With PET-OMAD-S (machine-learned potential), we obtain for tetragonal Ge1 In6 N8 Zn1 (P-42m) a Hill-averaged shear modulus GH of 56.79 GPa, a Hill-averaged Young's modulus of 149.8 GPa, an elastic tensor component C11 of 183.6 GPa, an elastic tensor component C12 of 114.8 GPa, an elastic tensor component C13 of 115.1 GPa and an elastic tensor component C33 of 179.9 GPa.

Calculations on tetragonal Co1 Pt8 (I4/mmm) with PET-OMat-S (machine-learned potential) yield a Hill-averaged shear modulus GH of 65.62 GPa, a Hill-averaged Young's modulus of 179.5 GPa, an elastic tensor component C11 of 325.5 GPa, an elastic tensor component C12 of 154.5 GPa, an elastic tensor component C13 of 197.6 GPa and an elastic tensor component C33 of 280.1 GPa.

Calculations on cubic Ir1 Nb1 Pb1 (F-43m) with PET-OMAD-S (machine-learned potential) yield a Hill-averaged shear modulus GH of 41.56 GPa, a Hill-averaged Young's modulus of 115.2 GPa, an elastic tensor component C11 of 224.1 GPa, an elastic tensor component C12 of 141.4 GPa, an elastic tensor component C44 of 41.69 GPa and a polycrystalline Poisson's ratio ν (Hill average) of 0.386.

With optB88-vdW, we obtain for trigonal Hf2 S2 Se4 Zr1 (P-3m1) a Hill-averaged shear modulus GH of 23.94 GPa, a Hill-averaged Young's modulus of 58.95 GPa, an elastic tensor component C11 of 124.1 GPa, an elastic tensor component C12 of 25.56 GPa and an elastic tensor component C13 of 11.30 GPa.

With PET-OMAD-S (machine-learned potential), we obtain for tetragonal Ge1 Pt2 Si1 Ti2 (P-4m2) a Hill-averaged shear modulus GH of 63.81 GPa, a Hill-averaged Young's modulus of 169.4 GPa, a Γ-point frequency of the computational cell's topmost phonon branch of 361.0 cm-1, an energy relative to the composition-weighted average of TiPtGe and TiPtSi in their F-43m forms of -0.795 meV per atom, a polycrystalline Poisson's ratio ν (Hill average) of 0.328 and a polycrystalline P-wave velocity of 5.095 km s⁻¹.

With MACE-MPA-0 (machine-learned potential), we obtain for orthorhombic C4 Hf2 Nb1 Ta1 (Pmm2) a Hill-averaged shear modulus GH of 212.1 GPa, a Hill-averaged Young's modulus of 520.0 GPa, a polycrystalline Poisson's ratio ν (Hill average) of 0.226, a polycrystalline P-wave velocity of 7.101 km s⁻¹, a transverse acoustic velocity vT in polycrystalline form of 4.224 km s⁻¹ and a ΘD (elastic) of 610.6 K.

Calculations on MoGeSi (I4mm) with PET-OMAD-S (machine-learned potential) yield a Hill-averaged shear modulus GH of 141.8 GPa, a Hill-averaged Young's modulus of 339.2 GPa, an elastic tensor component C11 of 338.9 GPa, an elastic tensor component C12 of 109.5 GPa, an elastic tensor component C13 of 91.73 GPa and an elastic tensor component C33 of 412.1 GPa.

Calculations on rhombohedral Au2 La1 Pd1 (R3m) with SevenNet-l3i5 (machine-learned potential) yield a Hill-averaged shear modulus GH of 13.82 GPa, a Hill-averaged Young's modulus of 39.20 GPa, an elastic tensor component C11 of 115.8 GPa, an elastic tensor component C12 of 90.18 GPa, an elastic tensor component C13 of 61.08 GPa and an elastic tensor component C33 of 87.42 GPa.